BiAlSe$_3$ in R3m, #160 | PET-OMAD-S+D3(BJ) (machine-learned potential) | cell volume per atom 23 Å3/atom
ordered In$_{0.5}$Ga$_{0.5}$P$_{0.5}$Sb$_{0.5}$ in Pmm2, #25, +2% isotropic strain within the (100) plane | HSE06 | calculated band gap 0.0 eV
K2NaLiSSe in Pmm2, -0.5% biaxial strain in the (100) plane | r2SCAN | static k value 9
LiRuAs$_2$O$_6$ in R3, #146 | PBEsol (remark: not the ground state) | density 4.599 g/cc | nearest-neighbor distance averaged over all atoms 1.864 Å | unit-cell parameter a 5.473 Å
Ba$_4$Sn$_3$O$_{10}$ in I4/mmm, #139 | GW (G0W0 from PBEsol) | calculated smallest direct gap 3.283 eV
Sn$_3$Ge$_8$Si in P3m1, #156 | LDA | ΔE$_f$ 0.1 eV per atom
TaNi6In in P-6m2 | HSE06 | calculated band gap 0.0 eV
1T-VS2 in P-3m1, +3.38% shear strain between [11-20] and [0001] | r2SCAN | net magnetization 0.3 μB per atom
CsNaSn$_2$O$_3$ in C2, #5 | PBEsol | softest optical mode frequency at q = 0 (negative if unstable) 29.39 cm^-1 | mean high-frequency relative permittivity 4.361 | polarization-averaged long-wavelength refractive index 2.088
Y2ZnIn3 in Cm | PBEsol | density 7.040 g/cc | nearest-neighbor distance averaged over all atoms 2.857 Å | unit-cell parameter a 10.84 Å | cell length b 4.738 Å | lattice constant c 7.131 Å | β angle of the conventional unit cell 130.8 deg
Ag$_2$ZnGeTe$_4$ in I$\bar{4}$2m, #121 | LDA | density of electronic states g(E) within roughly 0.2 eV on either side of the Fermi level 0.140 states/eV per atom
YScIn$_2$N$_4$ in P4/mmm, #123, +3.6% isotropic strain within the (001) plane | rSCAN | cell volume per atom 14 Å3/atom
chalcopyrite ZnSiN$_2$ | PBEsol | directional harmonic mean hole mass ⟨1/m$_h$*⟩⁻¹ 1.184 mₑ | Hill shear modulus 120.3 GPa | modulus of elasticity (Hill average) 303.4 GPa | c$_{11}$ 314.4 GPa | c$_{12}$ 148.8 GPa
MgGdPtGe$_2$ in I$\bar{4}$m2, #119 | MS-PBEl | ΔE$_f$ -0.8 eV per atom
TaMoN in P4/nmm, #129 | PBEsol+DMFT | long-time d-shell moment in the paramagnet (maximum over sites) 0.086 μB | maximum instantaneous local moment of a d shell 1.709 μB | ratio of the quasiparticle effective mass to the band mass 1.051
Sr$_2$SH$_2$ in I4/mmm, #139 | LDA (VWN) (remark: doubtful) | directional harmonic mean hole mass ⟨1/m$_h$*⟩⁻¹ 1.254 mₑ
LuGeS in P4/nmm, #129 | PBEsol | density of electronic states g(E) within roughly 0.4 eV on either side of the Fermi level 0.315 states/eV per atom
In4AlN5 in R3m, -4.5% uniaxial strain along [1-100] | optPBE-vdW | energy relative to the unstrained structure 14.43 meV/atom | applied uniaxial stress (σ > 0 for tension) -6.390 GPa
Sr$_2$IrPtIn$_4$ in Amm2, #38 | r2SCAN | density of electronic states g(E) within roughly 0.2 eV on either side of the Fermi level 0.413 states/eV per atom
ordered CsCuClI$_{0.5}$Br$_{0.5}$ in Amm2, #38, +1.5% uniaxial deformation along [001] | HSE06 | softest optical mode frequency at q = 0 (negative if unstable) 36.19 cm^-1
HfMo$_3$N$_4$ in I4/mmm, #139, same cell size and shape as HfTi$_3$N$_4$ | PBEsol | calculated band gap 0.0 eV
RbY2TlS4 in P-6m2 | vdW-DF-C09 | directional harmonic mean hole mass ⟨1/m$_h$*⟩⁻¹ 0.908 mₑ
ordered Ag$_2$AuTa$_{0.5}$Nb$_{0.5}$Se$_4$ in P$\bar{4}$m2, #115 | PBEsol | static k value 7
BaAu$_2$SiTe$_3$Se in P1, #1, +0.8% uniaxial deformation along [100] | PBEsol | cell volume per atom 30 Å3/atom